DFT results

According to r²SCAN, NbMnFe (Imma) (+2% uniaxial strain along [100]) has an average volume per atom of 12.8 Å³ per atom.
At the r²SCAN level, PtCoAl (C2/m) (remark: doubtful) shows an average volume per atom of 13.3 Å³ per atom.
According to r2SCAN+rVV10, MgHfPb2O6 (F-43m) has an average volume per atom of 14.1 Å³ per atom.
According to MACE-MPA-0 (machine-learned potential), AlB2P3 (P63mc) has an average volume per atom of 14.2 Å³ per atom.
According to r²SCAN, Pb4SnSe2Te3 (R3m) has an average volume per atom of 32.1 Å³ per atom.
According to EAM (force field), Ag5Pt4Ni (Pmmm) has an average volume per atom of 15.1 Å³ per atom.
According to PBEsol+D3(BJ), CTe2 (P42/mnm) has an average volume per atom of 29.0 Å³ per atom.
At the PET-OMat-S (machine-learned potential) level, Nb2CN (P-3m1) (-0.75% equibiaxial strain in (10-10)) shows an average volume per atom of 11.0 Å³ per atom.
According to r2SCAN+D3(BJ), ScSb3Se4TeS (Pm) (pressure: 4.5 GPa) has an average volume per atom of 24.6 Å³ per atom.
According to PBEsol, FeCo3Si2 (C2/m) (pressure: 10 GPa) has an average volume per atom of 10.1 Å³ per atom.
At the PET-OMAD-S (machine-learned potential) level, NaAgTa2N4 (C2) (atomic ordering with I-4 symmetry) shows an average volume per atom of 14.8 Å³ per atom.
According to PBEsol, TiCo2Zn3 (Cmmm) has an average volume per atom of 12.5 Å³ per atom.
According to r²SCAN, Sc4RhPd2Ga (R-3m) has an average volume per atom of 17.9 Å³ per atom.
According to r2SCAN+D3(BJ), ZrS2I2 (P-1) (+1% equibiaxial strain in (001)) has an average volume per atom of 31.4 Å³ per atom.
According to PBEsol, Ca3Cd2Ge4 (C2/m) has an average volume per atom of 22.7 Å³ per atom.
At the r²SCAN level, La5Ga4 (C2/m) shows an average volume per atom of 28.6 Å³ per atom.